Calculated properties

- ordered Sn0.2Si0.8C in P3m1, no. 156, Bi atom occupying a Sn lattice site (Bi_Sn), 1 out of 4: DFT (PBE) lattice constant a 3.198 Å, lattice constant c 13.32 Å, mean distance from the doped site to its 4 nearest neighbours 2.249 Å, change in volume per atom 1.269 %
- ordered Ge0.875Si0.125 in R3, no. 146: DFT (PBEsol) lattice constant a 9.749 Å, lattice constant c 5.992 Å
- N2ScY in P4/mmm, no. 123: DFT (PBE) lattice constant a 3.349 Å, lattice constant c 4.722 Å, density 5.075 g/cm³, mean distance to the nearest neighbour 2.361 Å, shortest distance between two atoms 2.361 Å
- Hf2GeSiO8 in C2: DFT (r2SCAN) lattice constant a 6.759 Å, lattice constant b 10.45 Å, lattice constant c 4.780 Å
- Na2MgC2O6 in R-3, N substituting for O, 1 in 24: DFT (r2SCAN) lattice constant a 4.941 Å, lattice constant c 16.30 Å, mean distance from the doped site to its nearest neighbour 1.307 Å, change in volume per atom 0.752 %
- Sc4YAlN6 in C2: DFT (PBE) lattice constant a 5.550 Å, lattice constant b 9.613 Å, lattice constant c 5.546 Å, β of the conventional cell 109.5 °
- ordered Si0.5Ge0.25Sn0.25 in Pmm2, no. 25, Mn atom occupying a Si lattice site (Mn_Si) (next to 2 Ge and 2 Si), 1 out of 16: DFT (PBEsol) lattice constant a 4.055 Å, lattice constant b 4.114 Å, lattice constant c 5.735 Å, mean distance from the doped site to its 4 nearest neighbours 2.398 Å, change in volume per atom -0.079 %
- As3In6P2Sb in Cm, no. 8: DFT (r2SCAN) lattice constant a 18.80 Å, lattice constant b 4.325 Å, lattice constant c 8.665 Å, density 5.316 g/cm³, mean distance to the nearest neighbour 2.610 Å, β of the conventional cell 103.3 °